r²SCAN gives TiNiPtIn (F-43m, no. 216) an energy of formation of -0.57 eV/atom. r²SCAN+rVV10 gives Cs3NbOS3 (R3m, no. 160) a mean Bader charge (Cs) of 0.82 e, a mean Bader charge (Nb) of 2.15 e, a mean Bader charge (O) of -1.14 e and a mean Bader charge (S) of -1.16 e. r²SCAN predicts that Y4Ir7Ga6 (Im-3m, no. 229) has an elastic constant (C11) of 245 GPa, an elastic constant (C12) of 113 GPa and an elastic constant (C44) of 83.5 GPa. r²SCAN+U predicts that CrNb2O6 (P42/mnm) has a volume of 11.2 Å³/atom.